Calculated properties

At the PBEsol ΔSCF on r²SCAN+rVV10 geometries level, a surface Pt atom (bonded to 9 Pt, and to Hf of the adsorbate; level with the adsorbate-free surface's top heavy atom; one of 3 alike) beside the adsorbed product of the step HfCl4 → HfCl3* + Cl* on bare Pt(111) (coverage 0.94 per nm²) (remark: its lab check passed, but had no case like this; the program warned about the relaxation's electronic state; the product may have lower forms) shows a Pt 4f7/2 BE (vs. E_F, one-point calibration to experiment) of 71.00 eV and a XPS chemical shift of Pt 4f7/2 from the substrate component of -0.06 eV.